DFT results

At the PW91 level, Co2PdPtCu4 (P4mm) shows a net magnetic moment of 0.48 μB/atom.

At the PBE+D3(BJ) level, W2V2S7Se (Pm, No. 6) shows a net magnetic moment of 0.12 μB/atom.

According to revPBE, LiAsCr4O8 (I-4m2) has a net magnetic moment of 0.00 μB/atom.

According to HSE03, a two-dimensional (2D) nanosheet of BiVTe3 has a net magnetic moment of 0.40 μB/atom.

According to RPBE, BiFeO3 (R3c, No. 161) (remark: not the ground state) has a net magnetic moment of 0.72 μB/atom. Experimentally, BiFeO3 (perovskite) has a saturation moment per atom of 0.01 μB (in a saturating field, 5 K, weak ferromagnetism of canted antiferromagnet, epitaxial film, SQUID magnetometry).

According to r2SCAN, VOTe (Pmn21, No. 31) has a net magnetic moment of 0.51 μB/atom.

According to PBEsol, RhCo2Ni (Pmm2, No. 25) (-1.2% axial strain in the [010] direction) has a net magnetic moment of 1.21 μB/atom.

At the PBE level, VF2Cl (P4/mmm) (+1.5% biaxial strain in the (110) plane, other dimensions held) shows a net magnetic moment of 0.50 μB/atom.